formula; symmetry; system; theory; remark; result
FeIr₇; Fm3̄m; at a pressure of 5 GPa; DFT (PBEsol); "not the ground state; doubtful"; density of states within about 0.2 eV of the Fermi level 1.089 states/eV per atom
AgYSSe; R3m; -; DFT (PBEsol); -; static dielectric constant 24.6
ordered InAs₀.₅Sb₀.₅; Pmn2₁; -; DFT (PBEsol); -; volume 31.3 Å³ per atom
NaRhSe₂; R3m; at the lattice parameters of AgRhSe₂; HSEsol; -; calculated band gap 1.64 eV
SiC2N4; Pn-3m; -; r2SCAN meta-GGA; -; "lattice constant a 6.641 Å; density 1.226 g/cm³; mean distance to the nearest neighbour 1.268 Å; shortest distance from N to its first shell of neighbours 1.200 Å; longest distance from N to its first shell of neighbours 1.200 Å"
Cu₂HgGeSe₂Te₂; Fmm2; +1.6% biaxial strain parallel to (010), zero out-of-plane strain; HSE06 hybrid DFT; doubtful; calculated band gap 0.35 eV
AgIn3As2Te2; P-4m2; -; DFT (PBEsol); -; lowest optical phonon at the zone centre (negative if imaginary) 27.77 cm⁻¹
Li5TlO4; P2/m; -; SevenNet-l3i5 (machine-learned potential); -; formation energy -1.56 eV per atom
Cs₂Sr₂PAs; P4mm; -; PET-OMAD-S (machine-learned potential); -; "shear modulus (Hill average) 8.33 GPa; Young's modulus (Hill average) 21.83 GPa; elastic constant C11 36.76 GPa; elastic constant C12 6.42 GPa; elastic constant C13 13.24 GPa; elastic constant C33 34.00 GPa"
Hg₃SeTe₂; I4̄m2; -2.25% strain applied along the [100] axis; DFT (PBEsol); -; volume 32.4 Å³ per atom
SrNbSbO₆; P312; -; r2SCAN meta-GGA; -; electron effective mass 0.71 electron masses
TiSiO₄; I4₁md; -; r2SCAN meta-GGA; -; electron effective mass 2.23 electron masses